Simulation summary

FeTa4Se8 in P6_3/mmc | r2SCAN | abs(m_spin) on Fe (SOC): 3.22 μB | total spin magnetic moment with spin-orbit coupling: 3.18 μB per formula unit